Calculated properties

orthorhombic SrAl2(PO4)2F2 (P212121) / r2SCAN / largest thickness-shear coupling k² 4.1 % / largest effective e31 of a substrate-clamped film 0.82 C m⁻² / highest figure of merit for piezoelectric energy harvesting 8.1 GPa
half-Heusler HfRhBi / r2SCAN / largest thickness-shear coupling k² 1.2 % / largest effective e31 of a substrate-clamped film 0.46 C m⁻² / highest figure of merit for piezoelectric energy harvesting 0.97 GPa